Simulation summary

Within DFT-HSE06, C on O's site with added H near the interface of amorphous SiO₂ on amorphous InGaZnO₄ (model 2) (3.4 Å into the amorphous InGaZnO4 from interface 2) (remark: one site in one model; a metastable level; the glass itself may hold the carrier; this method missed its lab check) is found to have an Et − Ev (0/-1), a-InGaZnO₄ of 1.82 eV.